Simulation summary

Task: estimate the HSEsol result for Ca2Pt2Ga (P-1).
Answer: density of states N(E) averaged over approximately EF ± 0.4 eV 0.270 states/eV per atom

Q: What does r²SCAN+SOC give for the (100) surface of MgPb2SSe2 (Imm2) (6.1 Å film) (remark: doubtful: it includes the strain energy of another functional's geometry)?
A: The E_surf is 0.7 J/m2.

Q: What does DFT-r2SCAN give for a neutral He interstitial defect (He_i) in Ni6CuGe (P-6m2) (24-atom cell)?
A: The density of states N(E) averaged over approximately EF ± 0.4 eV is 0.877 states/eV per atom, the spin polarization P close to the Fermi level is -47.01 %, the total magnetization of the cell is 6.147 Bohr magnetons and the largest on-site spin moment is 0.387 Bohr magnetons.

Q: What does DFT-r2SCAN give for Pb3SSe2 (C2/m)?
A: The bulk elastic modulus is 53 GPa.

Q: What does EAM (force field) give for Ag3Cu(101) surface (P4/nmm) (8.4 Å film)?
A: The E_surf is 1.1 J/m2.

Q: What does PET-OMAD-S (machine-learned potential) give for Ge-site Pb (Pb_Ge) in La4GeAs2 (I-42d) (1 in 4)?
A: The substitution energy is 0.6 eV.

Task: estimate the r²SCAN+D3(BJ)-ATM result for Te-site Bi (Bi_Te) (site 2 of 2) in Ga8Te2Se5S (P1) (1 in 4) (remark: doubtful: it includes the strain energy of another functional's geometry).
Answer: substitution energy 1.3 eV

Task: estimate the DFT-HSE06 result for BaNCOI(001) surface (Pnma) (17.7 Å film).
Answer: theoretical energy band gap 5.0 eV

Task: estimate the rev-vdW-DF2 result for a neutral In-on-Sb antisite defect (In_Sb) (4-fold site) in Ca2Pd4InSb3 (P-4m2) (30-atom cell).
Answer: density of states N(E) averaged over approximately EF ± 0.4 eV 0.495 states/eV per atom

Q: What does PBEsol+DMFT give for Mn-site Fe (Fe_Mn) in hexagonal MnCoGe (8.33% Fe)?
A: The largest local d moment surviving at long times in the paramagnet is 3.157 Bohr magnetons and the max. instantaneous d moment is 3.393 Bohr magnetons.

Task: estimate the DFT-r2SCAN result for the (010) surface of InAl3As3Sb (Cm) (4.2 Å film).
Answer: E_surf 0.6 J/m2

Task: estimate the DFT-r2SCAN result for Zn-site In (In_Zn) in Sc4Co3Zn (P4/mmm) (1 in 4).
Answer: cell length a 3.184 angstrom, lattice parameter c 13.08 angstrom, mean dopant-site bond length (CN = 14) 3.085 angstrom and relative change in volume per atom 1.649 %

Q: What does DFT-PBEsol give for a neutral Ge vacancy (V_Ge) (site 2 of 3) in Y2Cu3GaGe4 (P-4m2) (30-atom cell)?
A: The density of states N(E) averaged over approximately EF ± 0.4 eV is 0.277 states/eV per atom.

Q: What does PET-OMAD-S (machine-learned potential) give for Sc2CuSe (Cmcm)?
A: The isotropic shear modulus μ (Hill approximation) is 39.49 GPa, the isotropic Young's modulus in the Voigt–Reuss–Hill (VRH) scheme is 102.9 GPa, the Voigt-Reuss-Hill Poisson ratio ν_VRH is 0.303, the aggregate compressional wave velocity VP is 5.178 km s⁻¹, the transverse wave speed cT in a polycrystalline solid is 2.752 km s⁻¹ and the Debye characteristic temperature from elastic data is 346.1 K.

Task: estimate the DFT-PBEsol result for Nb2Ru3Al (P4/mmm).
Answer: frequency of the lowest Γ-point optical mode (negative values denote imaginary frequencies) 94.63 cm⁻¹

Task: estimate the r²SCAN+D3(BJ) result for a neutral W vacancy (Vac_W) (site 2 of 3) in W3VS5Se3 (P3m1) (36-atom cell).
Answer: density of states N(E) averaged over approximately EF ± 0.4 eV 0.134 states/eV per atom, spin polarization P close to the Fermi level -25.89 %, total magnetization of the cell 2.961 Bohr magnetons and largest on-site spin moment 0.978 Bohr magnetons

Task: estimate the TM result for CaAgGa4(110) surface (C2/m) (5.1 Å film).
Answer: workfunction 3.7 eV

Q: What does PET-OMAD-S (machine-learned potential) give for CaY2As2 (P4/mbm)?
A: The enthalpy of formation is -1.2 eV/atom.

Task: estimate the DFT-PBEsol result for a neutral Ga-on-Al antisite (site 1 of 4) in InGa3Al4P8 (R3m) (48-atom cell).
Answer: theoretical largest gap near EF 1.087 eV and theoretical highest occupied to lowest unoccupied eigenvalue gap 1.087 eV

Q: What does HISS give for the (110) surface of Ir2PdGa3 (P4/mmm) (8.2 Å film) (remark: doubtful: it includes the strain energy of another functional's geometry)?
A: The E_surf is 1.7 J/m2.

Q: What does DFT-PBEsol give for the (110) surface of RbAg3Te2 (C2/m) (4.3 Å film)?
A: The ionization energy is 4.4 eV.

Task: estimate the DFT (LDA) result for Y2Ge3(001) surface (Immm) (12.5 Å film).
Answer: density of states N(E) averaged over approximately EF ± 0.2 eV 0.631 states/eV per atom

Task: estimate the DFT-r2SCAN result for Rb2NiCl5(100) surface (I4mm) (14.1 Å film).
Answer: magnetization M 0.1 μB/atom

Task: estimate the DFT-r2SCAN result for Ti5Ru6As(001) surface (Immm) (6.4 Å film).
Answer: density of states N(E) averaged over approximately EF ± 0.2 eV 0.718 states/eV per atom

Q: What does DFT-PBEsol give for a neutral Ce vacancy (V_Ce) in BaCeN2 (P63/mmc) (32-atom cell, from the pure elements)?
A: The defect formation enthalpy ΔHf is 9.7 eV.

Task: estimate the DFT (LDA) result for LiBa2CuP2(11-20) surface (P-6m2) (6.4 Å film).
Answer: ionization energy 3.1 eV

Q: What does DFT (LDA) give for InNiBi(110) surface (F-43m) (6.7 Å film)?
A: The density of states N(E) averaged over approximately EF ± 0.2 eV is 0.648 states/eV per atom.

Q: What does r²SCAN+rVV10 give for Cu-site Mn (Mn_Cu) in auricupride (AuCu3) (1 in 24) (remark: doubtful: it includes the strain energy of another functional's geometry)?
A: The substitution energy is -0.3 eV.

Q: What does GFN1-xTB (tight binding) give for Si5Ge3SnC (Cm) (remark: doubtful: it includes the strain energy of another functional's geometry)?
A: The mixing enthalpy with respect to Cm Si5Ge3Sn2 and Cm Si5Ge3C2 is 124.5 meV per atom.

Task: estimate the DFT-r2SCAN result for a neutral Au-on-Pd antisite (site 3 of 3) in Pd2Au3Cu (C2/m) (36-atom cell).
Answer: mean radial displacement of the defect's first coordination shell (positive outward) 0.018 angstrom and greatest distance moved by any host atom 0.038 angstrom

Task: estimate the DFT-PBEsol result for La3AuGa3Ge2 (P-62m).
Answer: enthalpy of formation -0.7 eV/atom

Task: estimate the DFT-HSE06 result for YCuSTe (P21/c).
Answer: enthalpy of formation -1.4 eV/atom